Computed values

r2SCAN ΔSCF on r2SCAN+rVV10 geometries run on a-Al2O3 functionalized with OH at 7.2 groups/nm², Cl atom (bonded to Si; accepting 2 H bonds from O) of intact adsorbed SiH3Cl, coverage 0.90 per nm² (remark: its lab check passed, but had no case like this; one small patch, and a learned potential made the glass; the surface is metastable, as it has a lower form; a bond of the surface opens) finished: core-level Cl 2p3/2 binding energy (from the vacuum level of the adsorbate-free surface, calibrated to one measured line) = 203.42 eV
ωB97M-V with measured sublimation enthalpies and rev-vdW-DF2's formation energy of the solid run on reaction Sc(N(CH3)2)3(g) + 3/2 [AlI3]2(g) + 3 H2(g) → Al3Sc(s) + 3 HCN(g) + 3 CH4(g) + 9 HI(g) (remark: this method missed its lab check) finished: reaction enthalpy at 298 K = 11.61 eV
transition-state theory on r2SCAN+rVV10 run on stepped Mo(110) with a single Mo adatom and a close-packed step having W at every second edge position (remark: this method missed its lab check on barriers; the slab's magnetism may be an artefact; the added element's arrangement is assumed) finished: rate per path of descending the step by a hop (25 °C) = 6.1e-17 s⁻¹, rate per path of descending the step by a hop (100 °C) = 3.4e-11 s⁻¹, rate per path of descending the step by a hop (250 °C) = 0.00012 s⁻¹, rate per path of descending the step by a hop (400 °C) = 0.50 s⁻¹
rev-vdW-DF2 run on dissociation of adsorbed SiF into adsorbed F and Si on Ru(0001) finished: F-Si distance in the transition state (breaking bond) = 2.56 Å, magnitude of the transition state's imaginary frequency (rigid slab) = 159 cm-1, net Bader charge on the adsorbate in the transition state = -0.07 e, zero-point correction to the forward barrier = -0.04 eV
r²SCAN run on amorphous InGaZnO4 generated with a cooling rate of 270 K/ps, O atom (bonded to 3 Ga; 2.22 Å from the defect) at an O vacancy holding one H (charge -1; as H on metal; the missing O was bonded to 2 In and 2 Ga; nearest metals Ga at 1.8 Å, Ga at 2.3 Å, In at 2.5 Å, Zn at 3.4 Å and In at 3.5 Å) (remark: not checked against measurements; a learned potential made the glass; the structure isn't a minimum in HSE06; it may ionize in a larger cell; metals trap two of the electrons, and in HSE06 such forms are almost never as stable as charge +1; includes a lasting rearrangement of the glass; without the cell's charged background, about 0.2 eV higher per unit of positive charge; with the core hole its sign may differ) finished: initial-state O 1s binding-energy shift (relative to its element's mean in the defect-free film) = 0.12 eV, initial-state O 1s binding-energy shift (relative to the same atom without the defect) = 0.32 eV
RPBE//r2SCAN+rVV10 run on clean (10-10) surface of GaN following HCl adsorption to a coverage of 4.1 molecules/nm², removal of one surface atom as NH3(g), 0.99 nm² cell (remark: not checked against measurements; an upper bound) finished: removal energy (at the easiest site found, with any ligands taken from the surface) = 4.74 eV
ωB97M-V//ωB97X-D3(BJ) run on gas-phase ligand exchange Ir(Me-amd)(CO)2 + BH3 → IrH(CO)2 + BH2N(C(CH3)(NCH3))(CH3), Me-amd: N,N'-dimethylacetamidinate (remark: not checked against measurements) finished: transition-state enthalpy at 298 K (relative to the separated reactants, singlet path, step 2 of 2) = -153.8 kJ/mol
HSE06 on r2SCAN+rVV10 geometries run on vacancy on the O sublattice at the 180° ferroelectric domain wall on (100) in polar orthorhombic (Pca2₁) ZrO2, with the tetragonal pattern reversed and the polar layers in register, charge 0, defect at (0.25, 0.75, 0.25) of the non-polar parent's cell, 3-fold O site, one defect per 51 Å² of wall (remark: not checked against measurements) finished: size of its energy difference between the two domains = 0.000 eV
r2SCAN + one-dimensional multiphonon theory with HSE06 coupling run on baddeleyite-type HfO2, substitutional silicon impurity at the hafnium site (Si_Hf), net spin 1 μB at charge +1 and 0 μB at charge 0 (remark: the host also self-traps holes; from an extrapolated curve; near or past the s-wave limit, so it only shows fast capture; such values missed their lab check badly, and real capture can be far faster) finished: direct multiphonon capture cross-section at 300 K (hole capture at charge 0) = 1.1e-17 cm²
LC-ωPBE-D3(BJ)/SMD//B3LYP-D4 run on silicon–hydrogen bond hydrolysis by liquid water for silicon modeled as a Si(SiH3)2(OH)-H cluster, 3 further explicit waters, in pure water, associative path (remark: this method missed its lab check; the change with temperature is unreliable) finished: log10 of the Eyring rate per bond in s⁻¹ (80 °C, in pure water) = -3.3, log10 of the Eyring rate per bond in s⁻¹ (160 °C, in pure water) = -1.9
HSE06 run on a Si vacancy near the interface of pseudomorphic Si0.75Ge0.25 on Si(001), 3.4 Å into the Si from interface 1, at a site bonded to 4 Si (remark: one site in one model; this method missed its lab check) finished: isotropic Si-29 hyperfine coupling of the atom with the most spin (charge state +1) = -347.1 MHz
r2SCAN on r2SCAN+rVV10 geometries run on amorphous SiBCN (hydrogen content 8 at.%, cell composition Si28B24N54C8H10), one H2 molecule, at one cell's bottleneck, in a ring of 4 Si, 5 B and 9 N atoms, centred 1.78 Å from the nearest atom of the undisturbed glass, closest contact H to H 1.84 Å (remark: not checked against measurements; the glass is a bond-switching model; for the intact gas, which may also react with the glass) finished: barrier to permeation (highest point of the easiest path through the glass, relative to the free gas) = 0.19 eV, barrier to diffusion (highest point of the easiest path through the glass, relative to the lowest site) = 0.26 eV
HSE06 run on rutile TiO2 (space group P4_2/mnm), substitutional tin impurity at the titanium site (Sn_Ti) (remark: not converged with the cell's size; a charge may not be stable) finished: zero phonon line (electron capture at charge +1) = 3.24 eV, relaxation energy (electron capture at charge +1) = 1.25 eV, mean phonon energy (electron capture at charge +1) = 58 meV, lower bound on the Huang Rhys factor (electron capture at charge +1) = 21.3, classical barrier to nonradiative capture (electron capture at charge +1) = 0.80 eV, emission peak if radiative (electron capture at charge +1) = 2.00 eV
RPBE//rev-vdW-DF2 run on reaction Ti(cyclo[CCHCHCHCH])(N(CH3)2)3* → Ti(N(CH3)2)3* + cyclo[CCHCHCHCH]* on N/Ti-terminated TiN(100) (remark: this method puts whole depositions too far uphill) finished: reaction energy (each species adsorbed separately) = 0.79 eV
optB88-vdW//r2SCAN+rVV10 run on bare W(110), reaction C3H9Si* + H2O → C3H10Si + OH* at a full inhibitor layer of chlorotrimethylsilane (bound by SiMe3Cl → SiC3H9* + Cl*; 2.0 per nm²), 1.48 nm² cell (remark: r2SCAN+rVV10 missed its lab check on layers' densities and losses; the products lie above the transition state) finished: transition-state energy (relative to the separated reactants) = -0.12 eV
transition-state theory on optB88-vdW//r2SCAN+rVV10 run on (101) surface of α-cristobalite SiO2 with 4.9 single Si-OH groups per nm², MoO2Cl2 adsorbed on a full inhibitor layer of (dimethylamino)trimethylsilane (bound by SiMe3(NMe2) + H* → SiC3H9* + C2H7N; 2.5 per nm²), less one molecule per cell,, 1.63 nm² cell, gas at 10 Pa (remark: not checked against measurements; with estimated vibrations) finished: log10 of the equilibrium fractional coverage by the intact molecule, ignoring reactions (400 °C) = -8.0
r2SCAN-D4//ωB97X-D3(BJ) run on gas-phase ion-pair formation e⁻ + MoO2Cl(NEt2) → MoOCl(NEt2)⁺ + O⁻ + e⁻ (remark: not checked against measurements) finished: thermochemical threshold energy at 0 K = 12.36 eV
PBE0-D3(BJ)//ωB97X-D3(BJ) run on dissociative electron attachment to gas-phase VO(NH2)2 forming NH2⁻ and VO(NH2) (remark: not checked against measurements) finished: thermochemical threshold energy at 0 K = 3.45 eV
PBE0-D3(BJ)//ωB97X-D3(BJ) run on dissociative ionization of gaseous SiHClBr2 into SiHClBr + Br⁺ + 2 e⁻ by electron impact (remark: not checked against measurements) finished: thermochemical threshold energy at 0 K = 15.60 eV
ωB97M-V//ωB97X-D3(BJ) run on dissociative attachment process e + SeH(SiH3) → H⁻ + Se(SiH3) in the gas phase (remark: not checked against measurements) finished: thermochemical threshold energy at 0 K = 2.45 eV
transition-state theory on rev-vdW-DF2//r2SCAN+rVV10 run on Si(111):H with one H per top Si, etch step (*Si)SiF3 + HF(g) + H2O(g) → *SiH + H2O(g) + SiF4(g) (HF breaking the last Si-Si back bond, with H2O as the proton's relay; once the site has reacted with 2 HF), 1.15 nm² cell (remark: r2SCAN+rVV10 missed its lab check on barriers; a lower path may exist) finished: log10 of the rate constant of crossing the barrier in s⁻¹ (from the adsorbed state, 25 °C) = -4.5, log10 of the rate constant of crossing the barrier in s⁻¹ (from the adsorbed state, 250 °C) = 2.8, log10 of the rate constant of crossing the barrier in s⁻¹ (from the adsorbed state, 600 °C) = 6.6
r2SCAN with HSE06 band edges + a hydrogenic model with r2SCAN's band mass run on tetragonal perovskite BaTiO3, aluminum at an interstitial site (Al_i), in the growth that favours it most, with chemical potentials relative to the elements of -0.64 eV for Al (remark: the perfect host is probably unstable at 0 K; a lower state may be missing; not checked against measurements) finished: formation energy with Fermi level at valence band top (charge +2) = -3.09 eV, formation energy with Fermi level at valence band top (charge +1) = 0.22 eV, formation energy with Fermi level at valence band top (charge 0) = 3.52 eV
ωB97M-V//ωB97X-D3(BJ) run on the gas-phase dissociative electron attachment e⁻ + CoCl(OH) → CoCl⁻ + OH (remark: not checked against measurements) finished: thermochemical threshold energy at 0 K = 2.68 eV
rev-vdW-DF2 with HSE06 band edges run on beta-Si3N4, lithium at an interstitial site (Li_i), with the pure elements as reservoirs (remark: a lower state may be missing; not checked against measurements) finished: formation energy with Fermi level in mid gap = -0.11 eV, most stable charge with Fermi level in mid gap = 1 e